Calculated properties

| formula | case | functional | remark | Arrhenius Ea of defect diffusivity D, charge +1, 100–400 °C [eV] | log10 of the Arrhenius prefactor of the diffusivity in cm²/s for charge +1 between 100 and 400 °C |
|---|---|---|---|---|---|
| interstitial H in amorphous In-Ga-Sn-Zn oxide (In:Ga:Sn:Zn = 2:1:1:2) | 145-atom sample no. 6 | HSE06 (relaxed in HSE06) + transition-state theory with r²SCAN prefactors | a learned potential made the glass; the activation energy is too high, to judge by measurements on In-Ga-Zn oxides | 1.66 | 0.1 |